Computed values

r2SCAN+rVV10 predicts that Mg$_4$ZnCd$_2$O$_7$ (Cm) has an energy of formation of -2.25 eV per atom.

LDA (VWN) predicts that AgCuAl2 (P2/m) (under +2.4% of biaxial strain in the (001) plane (on the ordered crystal's own axes)) has a density of states within about 0.4 eV of the Fermi level of 0.327 states/eV per atom.

PBE+D3(BJ) predicts that In substituting for Sn in ZrSnSe4 (P2/m) (1 in 4) has a lattice constant a of 5.926 Å, a lattice constant b of 3.791 Å, a lattice constant c of 6.697 Å, a mean distance from the doped site to its 6 nearest neighbours of 2.781 Å and a change in volume per atom of -0.464 %.

DFT (PBEsol) gives the Sb$_2$Te$_3$ (0 1 0) surface (Immm) (9.4 Å thin film) a surface energy of 0.25 J/m².

r2SCAN meta-GGA predicts that a film with its surfaces parallel to the (10$\bar{1}$0) planes of InGaAlAs$_3$ (thickness: approx. 7 Å, indexing: ordered cell) has a calculated band gap of 1.26 eV.

PET-OMat-S (machine-learned potential) predicts that Hf$_6$CN$_5$ (C2/m) has a bulk modulus of 251 GPa.

DFT (PBE) predicts that HfTiV2Si8 (Cm) has a calculated band gap of 0.00 eV.

r2SCAN meta-GGA predicts that the Pt$_\text{Ni}$ defect (site 2 of 3) in Ni$_3$CuAl$_4$ (P4/mmm) (site fraction 1/12) has a density of states within about 0.4 eV of the Fermi level of 0.307 states/eV per atom.

DFT (PBE) predicts that the Nb$_2$AsP (0 1 0) surface (Imm2) (5.1 Å thin film) has a work function of 4.17 eV.

r2SCAN meta-GGA gives Si$_5$C$_3$SnGe (Cm) a mean distance from Ge to its 4 nearest neighbours of 2.505 Å and a mean distance from Sn to its 4 nearest neighbours of 2.636 Å.

DFT (PBE) gives CdHg3SeSTe2 (No. 8) a density of 6.889 g/cm³, a mean distance to the nearest neighbour of 2.692 Å, a lattice constant a of 9.037 Å, a lattice constant b of 9.033 Å, a lattice constant c of 6.380 Å and a β of the conventional cell of 90.16 °.

DFT-LDA predicts that the (010) surface of SnSiO4 (P21212) (4.9 Å film) (remark: doubtful: it includes the strain energy of another functional's geometry) has a surface energy of 1.05 J/m².

DFT (PBEsol) predicts that the Au$_\text{Rh}$ defect in CuAl2-type Zr$_2$Rh (site fraction 1/8) has a density of states within about 0.4 eV of the Fermi level of 1.221 states/eV per atom.

DFT (PBEsol) predicts that the Br$_\text{S}$ defect (site 1 of 3) in a sheet of Mo$_3$SeS$_5$ (dopant: Br, 5%) has a height between the outermost atoms of 3.420 Å, a mean distance from the doped site to its 3 nearest neighbours of 2.619 Å and a change in area per atom of 0.445 %.

PBE+D3(BJ) gives a 2D sheet of TiSnPtSe$_6$ (Cm) (1-layer-thick film) a calculated band gap of 0.48 eV.

rVV10 gives HfTiS$_2$Se$_2$ (P2/m) (remark: without LO-TO splitting) a top optical phonon of 310 cm⁻¹.

DFT (PBEsol) predicts that the Mn$_\text{Zr}$ defect in ZrTa$_2$C$_3$ (P$\bar{3}$m1) (site fraction 1/4) has a substitution energy of 3.67 eV.

DFT (PBEsol) gives W3Pd3Si2Ge (P-6) a density of 12.77 g/cm³, a mean distance to the nearest neighbour of 2.447 Å, a lattice constant a of 6.216 Å, a lattice constant c of 3.885 Å, a mean distance from Ge to its 3 nearest neighbours of 2.363 Å and a mean distance from Si to its 3 nearest neighbours of 2.429 Å.

r2SCAN meta-GGA predicts that MgAg$_5$Cd$_4$ (P4/mmm) has a density of states within about 0.4 eV of the Fermi level of 0.245 states/eV per atom.

DFT-LDA gives the rutile SnO$_2$ (1 0 0) surface (P4$_2$/mnm) (9.5 Å thin film) a calculated smallest direct gap of 1.548 eV. Experiment gives bulk SnO2 (P42/mnm) a band gap of 3.6 eV (0 K).

DFT (PBE) gives Na$_3$LiH$_4$ (Pm$\bar{3}$m) (remark: doubtful: it includes the strain energy of another functional's geometry) an energy of mixing from LiH and NaH in the Fm-3m structure of 43.44 meV/atom.

HSEsol gives IrCoSi2 (P21) a calculated band gap of 0.00 eV.

DFT (PBEsol) predicts that the Al$_\text{Zn}$ defect (site 3 of 3) in LaYPd$_5$Zn$_5$ (P3m1) (site fraction 1/15) has a lattice constant a of 5.308 Å, a lattice constant c of 8.552 Å, a mean distance from the doped site to its 6 nearest neighbours of 2.658 Å and a change in volume per atom of 0.312 %.

r2SCAN meta-GGA predicts that the Ni$_2$AlAs (0 1 0) surface (Pmn2$_1$) (10.8 Å thin film) has a work function of 4.15 eV.

DFT (PBEsol) predicts that the Sb$_\text{Al}^{×}$ defect (site 3 of 5) in Ga$_2$Al$_5$As$_5$Sb$_2$ (R3m) (42 atoms/cell) has a mean outward shift of the defect site's first shell of neighbours of 0.272 Å and a largest shift of a host atom of 0.308 Å.

DFT (PBEsol) gives a film with its surfaces parallel to the (0001) planes of Ag$_2$In$_3$ (~12 Å thick) a work function of 4.16 eV.

SevenNet-0 (machine-learned potential) predicts that Ba$_2$SrTi$_3$O$_9$ (P$\bar{3}$m1) has a shear modulus (Hill average) of 97.84 GPa, a Young's modulus (Hill average) of 244.2 GPa, a highest zone-centre vibration of the computed cell of 730.8 cm⁻¹, a Poisson's ratio (Hill average) of 0.248, a longitudinal speed of sound in a polycrystal of 7.223 km/s and a transverse speed of sound in a polycrystal of 4.181 km/s.

DFT (PBE) gives a film with its surfaces parallel to the (001) planes of CoPd (approximately 9 Å thick, {311} in cubic notation, with iridium replacing the outermost palladium) a net moment of 1.10 μB per atom.

mBJ predicts that the N$_\text{O}$ defect (site 3 of 3) in Mg$_2$Zn$_3$O$_5$ (Imm2) (dopant: N, 20%) (remark: doubtful) has a calculated widest gap near the Fermi level of 1.444 eV. As measured, Zn0.6Mg0.4O (alloy, wurtzite, P63mc) has an optical gap of 4.35 eV (film, 298 K, direct-gap plot, excitonic edge, barrier layer, optical transmittance).

r2SCAN meta-GGA predicts that MgCd$_3$S$_4$ (Pm$\bar{3}$m) has a volume of 19.8 Å³ per atom.

HSEsol predicts that the Sn$_\text{S}^{×}$ defect (next to 3 Sn) in HfSnS$_2$Se$_2$ (P3m1) (24 atoms/cell) (remark: doubtful) has a net spin moment of the cell of 0.489 μB and a largest spin moment on one atom of 0.040 μB.

GFN1-xTB (tight binding) predicts that Al$_4$P$_3$As (Cm) has a volume of 21.4 Å³ per atom.